Simulation summary

Within HSE06-D3(BJ)//r2SCAN+rVV10 with a CCSD(T) cluster correction, the reaction O-SiH2Me* + H2O → O-SiHMe(OH)* + H2 (co-reactant's ligand exchange; following O-H* + SiH3Me → O-SiH2Me* + H2; the grafted Si is bonded to one O of the surface) on α-cristobalite SiO2(101) with a single-silanol surface concentration of 4.9 × 10¹⁴ cm⁻² (cell area 1.63 nm²) (remark: not checked against measurements) is found to have an E(pre-reaction complex) − E(surface) − E(gas-phase reactant) of -0.63 eV, an E(separated products) − E(separated reactants) of -1.35 eV, a pre-desorption reaction energy E_rxn (vs. separated reactants) of -1.42 eV and an E_des of the gas-phase product of 0.08 eV.